Within r²SCAN+U+V (U and V by linear response), K3VSe4 (Pnma) (element: V) is found to have a largest atomic magnetic moment from r²SCAN+U+V of 0.00 μ_B.